DFT results

[GGA-PBEsol] MgBeZnTe3(11-20) slab in P3m1, No. 156, 10.6 Å slab: electron affinity = 3.53 eV
[GGA-PBEsol] Cd5OS4(100) slab in I-4m2, No. 119, 6.1 Å slab (remark: doubtful: the cells may differ in a second way, such as a distortion that only some of them made, so their differences needn't come from the stated change): electron affinity = 4.55 eV
[HSEsol] MgCd2Cl6 in C2/m, No. 12, atomically thin sheet, layer count 2: electron affinity = 3.60 eV
[r²SCAN] Ga2AsSb(110) slab in Pmn2_1, No. 31, 8.1 Å slab: electron affinity = 4.09 eV
[r²SCAN] Mn2NiO8, Mn-site Tc (Tc_Mn) in a sheet, site fraction 1/6: electron affinity = 6.97 eV
[r²SCAN] SrTeO4(001) slab in C2/c, No. 15, 8.2 Å slab: electron affinity = 4.19 eV
[HSE] FePd2O6, neutral Pd on the Fe site (Pd_Fe) in a sheet, 36 atoms per supercell (remark: doubtful: the run may have ended in a false, metastable or unconverged electronic or spin state): electron affinity = 6.36 eV
[rev-vdW-DF2] Cu2HgGeS3Te in Cm, (010) surface, 11.9 Å film: electron affinity = 4.98 eV
[r²SCAN+D3(BJ)-ATM] In3Al2Sb5 in Imm2, (100) surface, 9.0 Å film: electron affinity = 3.90 eV
[N12-SX] CdZn3S3Se(010) slab in Cm, No. 8, 9.8 Å slab: electron affinity = 3.21 eV
[HSE] VBiO3(100) slab in Pnma, No. 62, 8.4 Å slab (remark: doubtful: this k-mesh is coarse for a metal): electron affinity = 3.15 eV
[rVV10] YSI in Pmmn, sheet, 2 layers: electron affinity = 4.04 eV
[HSE] GeP, atomically thin sheet: electron affinity = 4.09 eV
[HSEsol] Ga4TeSeS2, Se-site Sb (Sb_Se) in a sheet, site fraction 1/4 (remark: doubtful): electron affinity = 5.18 eV
[HSE12] PdGeS3 in Cmc2_1, No. 36, atomically thin sheet, layer count 3 (remark: doubtful: the cell may not be fully relaxed): electron affinity = 4.32 eV
[HSE] KMnF3, slab model of the (100) surface, ~9 Å thick, outermost F replaced by Br: electron affinity = 3.04 eV
[LDA] MgSn3O4, atomically thin sheet (remark: doubtful): electron affinity = 2.83 eV
[HSE06+D3] HfZr2S6 in R-3, sheet, 1 layer: electron affinity = 5.02 eV
[r²SCAN+D3(BJ)-ATM] BaH4O2Br2 in C2/c, (001) surface, 11.4 Å film: electron affinity = 1.58 eV
[GGA-PBEsol] KGdS2 in R-3m, (11-20) surface, 6.1 Å film: electron affinity = 3.03 eV
[HSE] InP(001) slab in P4_2/mnm, No. 136, 14.6 Å slab: electron affinity = 4.07 eV [experiment: InP (F-43m): electron affinity 4.4 eV (300 K)]
[r²SCAN] KPrO2(11-20) slab in R-3m, No. 166, 3.6 Å slab: electron affinity = 1.04 eV
[MS0] Sr2CdSb2 in Cmc21, (010) surface, 8.8 Å film: electron affinity = 2.17 eV
[GGA-PBEsol] CsI2Br in Pnma, (001) surface, 4.8 Å film: electron affinity = 3.81 eV
[HSE06@PBE] Al2BP2As(100) slab in I-4m2, No. 119, 3.6 Å slab: electron affinity = 3.12 eV
[HSE] Sr3Al2O6 in I4/mmm, (101) surface, 7.4 Å film: electron affinity = 1.74 eV
[HSE] YCuS2(001) slab in P2_12_12_1, No. 19, 6.2 Å slab: electron affinity = 3.67 eV
[HSE] La2PtN2(110) slab in I4/mmm, No. 139, 10.5 Å slab: electron affinity = 2.67 eV
[HSEsol] BiSb2GaSe6, atomically thin sheet (remark: doubtful): electron affinity = 4.72 eV
[GGA-PBEsol] InGaAs2 in Pmc21, (010) surface, 7.2 Å film: electron affinity = 3.93 eV
[r²SCAN+D3(BJ)] TiMoS4 in Cm, No. 8, atomically thin sheet, 1 monolayer: electron affinity = 6.15 eV
[r²SCAN] SrZnOTe(11-20) slab in P6_3mc, No. 186, 4.2 Å slab: electron affinity = 1.94 eV